beryllium monoxide (P6₃/m), temp. 600 K; r²SCAN; ω at 50% κ_ph accumulation (100 nm grains): 230 cm-1; ω at 90% κ_ph accumulation (100 nm grains): 568 cm-1